Calculations on K2Ga3 in I4/mmm with PBE yield an enthalpy of formation of -0.16 eV per atom.
Calculations on AgAsO2 in C2 with r²SCAN yield an enthalpy of formation of -0.87 eV per atom.
Calculations on MnOHF in Pmn21 with r2SCAN+U yield an enthalpy of formation of -2.06 eV per atom.
Calculations on ordered Ga0.5Al1.5Te3 in P1 with r²SCAN yield an enthalpy of formation of -0.51 eV per atom.
With r2SCAN+U, we obtain for RhCoLu2O6 in P21/c an enthalpy of formation of -2.53 eV per atom.
With PBE, we obtain for ZrNa2Se3 in P63/mcm an enthalpy of formation of -1.27 eV per atom.
Calculations on PdCoLiF6 in Pnn2 with r²SCAN yield an enthalpy of formation of -2.15 eV per atom.
Calculations on MoBO4 in I41/amd with r2SCAN+U yield an enthalpy of formation of -2.21 eV per atom.